an O vacancy near the interface of amorphous SiO2 on amorphous InGaZnO4, 1.5 Å into the amorphous SiO2 from interface 2; DFT (r2SCAN) (remark: one site in one model; one charge is only metastable; includes a wider rearrangement of the stack; the carrier is trapped on other atoms nearby; the same calculation in HSE06 missed its lab check); transition level above valence band of amorphous InGaZnO4 (+1/0) 2.01 eV
N replacing O near the interface of an amorphous Al$_{2}$O$_{3}$ layer on amorphous InGaZnO$_{4}$, at a depth of 0.4 Å in amorphous Al$_{2}$O$_{3}$ from interface 2, with 2 Al and 2 In nearest neighbors; HISS (remark: one site in one model; a metastable level in HSE06; the same calculation in HSE06 missed its lab check); transition level above valence band of amorphous InGaZnO4 (0/-1) 2.33 eV